Relaxed structures from a DFT study of the recoil ejection of Cl from the surface of a rearranged form of bare monoclinic HfO2(001), then modified (added HCl: 0.9 per nm²)

They can include metastable forms, forms that only their symmetry keeps from distorting, and reference structures, such as a clean host or a free molecule. Many lattices were held, and may come from another functional. Learned potentials proposed many of the starting structures, and made any amorphous part.

A slab (1 Cl, 1 H, 32 Hf and 64 O atoms), relaxed in r2SCAN with the first 24 atoms held:
98
Lattice="10.179 0 0 0 10.3684 0 0 0 25.1" pbc="T T F"
O 4.043 3.686 2
O 9.132 3.686 2
O 4.043 8.87 2
O 9.132 8.87 2
O 1.29 1.035 2.263
O 6.38 1.035 2.263
O 1.29 6.219 2.263
O 6.38 6.219 2.263
Hf 2.806 4.949 2.895
Hf 7.896 4.949 2.895
Hf 2.806 10.133 2.895
Hf 7.896 10.133 2.895
Hf 0.106 2.399 3.099
Hf 5.196 2.399 3.099
Hf 0.106 7.583 3.099
Hf 5.196 7.583 3.099
O 1.55 3.67 3.667
O 6.64 3.67 3.667
O 1.55 8.854 3.667
O 6.64 8.854 3.667
O 3.633 1.3 3.998
O 8.723 1.3 3.998
O 3.633 6.484 3.998
O 8.723 6.484 3.998
O 3.913 3.973 4.6
O 9 3.981 4.604
O 3.924 9.16 4.561
O 9.008 9.162 4.574
O 0.869 1.606 4.996
O 5.959 1.601 4.995
O 0.861 6.787 4.986
O 5.96 6.78 4.978
Hf 2.482 7.977 5.444
Hf 7.569 7.979 5.449
Hf 2.46 2.817 5.477
Hf 7.544 2.818 5.47
Hf 4.742 0.224 5.811
Hf 9.838 0.23 5.816
Hf 4.753 5.42 5.819
Hf 9.838 5.424 5.828
O 1.217 4.168 6.303
O 6.314 4.166 6.312
O 1.231 9.347 6.279
O 6.314 9.337 6.288
O 3.173 1.283 6.737
O 8.275 1.31 6.724
O 3.176 6.444 6.674
O 8.282 6.476 6.706
O 3.621 9.005 7.093
O 8.702 9.027 7.125
O 3.553 3.801 7.206
O 8.646 3.836 7.21
O 5.577 6.206 7.631
O 0.426 0.987 7.68
O 5.51 0.973 7.675
O 0.48 6.208 7.665
Hf 2.073 4.962 8.086
Hf 7.123 4.958 8.108
Hf 2.083 10.11 8.055
Hf 7.155 10.119 8.056
Hf 4.26 2.31 8.522
Hf 9.385 2.372 8.473
Hf 9.503 7.649 8.463
Hf 4.444 7.667 8.467
O 5.77 3.658 8.948
O 0.693 3.685 8.952
O 0.902 8.796 8.962
O 6.031 8.79 9.009
O 7.798 1.278 9.342
O 2.954 6.464 9.277
O 7.983 6.507 9.323
O 2.639 1.25 9.387
O 3.347 9.08 9.658
O 8.366 9.146 9.724
O 3.059 3.943 9.861
O 8.136 3.929 9.873
O 5.351 6.772 10.307
O 4.992 1.564 10.356
O 10.166 1.581 10.399
O 0.148 6.867 10.371
Hf 1.923 7.845 10.701
Hf 1.464 2.915 10.814
Hf 6.458 2.852 10.796
Hf 7.04 7.822 10.778
Hf 4.086 5.398 10.938
Hf 9.147 5.373 10.946
Hf 8.682 0.435 11.011
Hf 3.395 0.315 11.143
O 0.351 4.219 11.748
O 1.894 9.496 11.731
O 5.419 4.177 11.753
O 7.824 6.396 11.917
O 2.845 6.521 11.893
O 7.594 1.693 11.953
O 2.6 1.87 12.008
O 8.194 9.137 12.167
Cl 5.244 9.288 12.245
H 7.99 9.119 13.11
